First-principles data

[PET-MAD-S 1.6 (machine-learned potential)] HfC (P-6m2): energy relative to the rocksalt structure = 800.0 meV/atom
[PET-OMat-S (machine-learned potential)] WC-type niobium nitride (P-6m2): energy relative to the rocksalt structure = -244.8 meV/atom
[LDA (VWN)] orthorhombic GeS (Pnma) (remark: doubtful: it includes the strain energy of another functional's geometry): energy relative to the rocksalt structure = -17.77 meV/atom
[DFT-LDA] lead sulfide (PbS) (I4/mmm) (remark: doubtful: it includes the strain energy of another functional's geometry): energy relative to the rocksalt structure = 1.79 meV/atom
[PET-OMAD-S (machine-learned potential)] germanium selenide (GeSe) (Ibam) (remark: doubtful: it includes the strain energy of another functional's geometry): energy relative to the rocksalt structure = 91.66 meV/atom
[PBE+D3(BJ)] barium sulfide (BaS) (P6_3/mmc), hexagonal wurtzite as starting point (remark: doubtful: it includes the strain energy of another functional's geometry): energy relative to the rocksalt structure = 157.1 meV/atom
[DFT (PBEsol)] HfN (P63/mmc) (remark: doubtful: it includes the strain energy of another functional's geometry): energy relative to the rocksalt structure = 27.25 meV/atom
[GFN1-xTB (tight binding)] lead selenide (PbSe) (F-43m): energy relative to the rocksalt structure = 194.7 meV/atom
[DFT-LDA] alpha-germanium telluride (remark: doubtful: it includes the strain energy of another functional's geometry): energy relative to the rocksalt structure = -3.49 meV/atom
[r2SCAN meta-GGA] WC-type VN (P-6m2) (remark: doubtful: it includes the strain energy of another functional's geometry): energy relative to the rocksalt structure = -204.5 meV/atom
[RPBE+D3] B2 cesium chloride (remark: doubtful: it includes the strain energy of another functional's geometry): energy relative to the rocksalt structure = 24.07 meV/atom
[optB88-vdW] sodium chloride (NaCl) (P6_3/mmc) (remark: doubtful: it includes the strain energy of another functional's geometry): energy relative to the rocksalt structure = 67.52 meV/atom
[WC] yttrium nitride (YN) (P-6m2): energy relative to the rocksalt structure = 482.7 meV/atom
[PET-OMAD-S+D3(BJ) (machine-learned potential)] wurtzite MgSe (P63mc): energy relative to the rocksalt structure = 122.2 meV/atom
[MACE-MPA-0 (machine-learned potential)] NiAs-type magnesium sulfide: energy relative to the rocksalt structure = 27.69 meV/atom
[r2SCAN meta-GGA] wurtzite InSb (P63mc), started as Cmc21: energy relative to the rocksalt structure = -187.1 meV/atom
[MACE-MPA-0 (machine-learned potential)] CsCl-type silver chloride: energy relative to the rocksalt structure = 133.8 meV/atom
[r2SCAN meta-GGA] WC-type tantalum carbide (remark: doubtful: it includes the strain energy of another functional's geometry): energy relative to the rocksalt structure = 439.6 meV/atom
[WC] h-BN-type magnesium oxide (remark: doubtful: it includes the strain energy of another functional's geometry): energy relative to the rocksalt structure = 79.19 meV/atom
[DFT-LDA] B2 calcium telluride: energy relative to the rocksalt structure = 296.4 meV/atom
[DFT (PBEsol)] copper(I) chloride (CuCl) (P4/nmm): energy relative to the rocksalt structure = -114.7 meV/atom
[r2SCAN meta-GGA] scandium arsenide (ScAs) (F-43m): energy relative to the rocksalt structure = 504.4 meV/atom
[PBE+D3] cadmium telluride (CdTe) (P6_3/mmc) (remark: doubtful: it includes the strain energy of another functional's geometry): energy relative to the rocksalt structure = 41.27 meV/atom
[revPBE] lutetium monosulfide (LuS) (P6_3mc) (remark: doubtful: it includes the strain energy of another functional's geometry): energy relative to the rocksalt structure = 415.7 meV/atom
[RPBE] lead telluride (PbTe) (Pm-3m) (remark: doubtful: it includes the strain energy of another functional's geometry): energy relative to the rocksalt structure = 260.1 meV/atom
[PBE+SOC] B2 cesium fluoride: energy relative to the rocksalt structure = 123.3 meV/atom
[DFT (PBEsol)] potassium chloride (KCl) (P6_3/mmc) (remark: doubtful: it includes the strain energy of another functional's geometry): energy relative to the rocksalt structure = 70.49 meV/atom
[r²SCAN+D3(BJ)] lanthanum monotelluride (LaTe) (Pm-3m) (remark: doubtful: it includes the strain energy of another functional's geometry): energy relative to the rocksalt structure = 137.6 meV/atom
[revPBE] zirconium carbide (ZrC) (P6_3/mmc), initial space group P63/mmc (remark: doubtful: it includes the strain energy of another functional's geometry): energy relative to the rocksalt structure = 170.1 meV/atom
[DFT (PBE)] barium oxide (BaO) (P6_3/mmc): energy relative to the rocksalt structure = 7.09 meV/atom
[revPBE+D3(BJ)] calcium sulfide (CaS) (P6_3/mmc): energy relative to the rocksalt structure = 227.6 meV/atom
[DFT (PBE)] scandium nitride (ScN) (P6_3/mmc): energy relative to the rocksalt structure = 337.3 meV/atom